First-principles data

DFT (r2SCAN) run on BaPbGeO4 (space group P212121) finished: electron DOS effective mass = 5.4 mₑ, conduction-band effective DOS at 300 K = 3.1e+20 per cm³, energy separation to the next conduction band = 0.00 eV, mh* = 2.7 mₑ, hole DOS mass mdh = 5.8 mₑ, valence-band effective DOS at 300 K = 3.5e+20 per cm³
DFT (r2SCAN) run on monoclinic CuTiTeO6 (space group #15) finished: electron DOS effective mass = 5.3 mₑ, conduction-band effective DOS at 300 K = 3.1e+20 per cm³, energy difference from the first conduction band to the next with the same spin = 0.00 eV, mh* = 8.6 mₑ, hole DOS mass mdh = 12 mₑ, valence-band effective DOS at 300 K = 9.8e+20 per cm³
r²SCAN+rVV10 run on monoclinic AgBiSnTe3 (space group #11) finished: electron DOS effective mass = 1.4 mₑ, conduction-band effective DOS at 300 K = 4.2e+19 per cm³, energy separation to the next conduction band = 0.00 eV, mh* = 0.30 mₑ, hole DOS mass mdh = 1.7 mₑ, valence-band effective DOS at 300 K = 5.5e+19 per cm³
r²SCAN+rVV10 run on monoclinic Tl3Nd2YTe6 (space group #12) finished: electron DOS effective mass = 2.3 mₑ, conduction-band effective DOS at 300 K = 8.6e+19 per cm³, energy separation to the next conduction band = 0.13 eV, mh* = 0.22 mₑ, hole DOS mass mdh = 0.22 mₑ, valence-band effective DOS at 300 K = 2.5e+18 per cm³
r²SCAN+rVV10 run on cubic Fr2LiAmI6 (space group #225) finished: electron DOS effective mass = 1.8 mₑ, conduction-band effective DOS at 300 K = 5.8e+19 per cm³, energy difference from the first conduction band to the next with the same spin = 3.25 eV, energy separation to the opposite-spin conduction band minimum = 2.89 eV, mh* = 1.5 mₑ, hole DOS mass mdh = 3.9 mₑ
DFT (r2SCAN) run on tetragonal Rb2NaAmF6 (space group #87) finished: electron DOS effective mass = 27 mₑ, conduction-band effective DOS at 300 K = 3.5e+21 per cm³, energy difference from the first conduction band to the next with the same spin = 2.11 eV, energy separation to the opposite-spin conduction band minimum = 2.30 eV, hole DOS mass mdh = 25 mₑ, valence-band effective DOS at 300 K = 3.1e+21 per cm³
r²SCAN+rVV10 run on monoclinic C5H7Br2ClN2O (space group #14) finished: electron DOS effective mass = 6.9 mₑ, conduction-band effective DOS at 300 K = 4.5e+20 per cm³, energy separation to the next conduction band = 0.00 eV, mh* = 2.5 mₑ, hole DOS mass mdh = 3.9 mₑ, valence-band effective DOS at 300 K = 2e+20 per cm³
DFT (r2SCAN) run on rhombohedral TlAl3(BO3)4 (space group #155) finished: electron DOS effective mass = 0.54 mₑ, conduction-band effective DOS at 300 K = 9.9e+18 per cm³, mh* = 8.2 mₑ, hole DOS mass mdh = 24 mₑ, valence-band effective DOS at 300 K = 3e+21 per cm³, ΔE(VB1–VB2) = 0.15 eV
r²SCAN+U run on K5Ti2F12 (space group P1) finished: electron DOS effective mass = 36 mₑ, conduction-band effective DOS at 300 K = 5.4e+21 per cm³, energy difference from the first conduction band to the next with the same spin = 0.01 eV, energy separation to the opposite-spin conduction band minimum = 0.01 eV, hole DOS mass mdh = 19 mₑ, valence-band effective DOS at 300 K = 2.1e+21 per cm³
r²SCAN+rVV10 run on monoclinic PbCPH6Cl3 (space group #6) finished: electron DOS effective mass = 0.56 mₑ, conduction-band effective DOS at 300 K = 1e+19 per cm³, energy separation to the next conduction band = 0.08 eV, mh* = 0.32 mₑ, hole DOS mass mdh = 0.31 mₑ, valence-band effective DOS at 300 K = 4.4e+18 per cm³
r²SCAN+rVV10 run on Rb3P11 (space group Pbcn) finished: electron DOS effective mass = 1.1 mₑ, conduction-band effective DOS at 300 K = 3e+19 per cm³, energy separation to the next conduction band = 0.05 eV, mh* = 10 mₑ, hole DOS mass mdh = 12 mₑ, valence-band effective DOS at 300 K = 1e+21 per cm³
DFT (r2SCAN) run on trigonal KLiPdF6 (space group #149) finished: electron DOS effective mass = 23 mₑ, conduction-band effective DOS at 300 K = 2.7e+21 per cm³, energy separation to the next conduction band = 0.01 eV, mh* = 20 mₑ, hole DOS mass mdh = 24 mₑ, valence-band effective DOS at 300 K = 3e+21 per cm³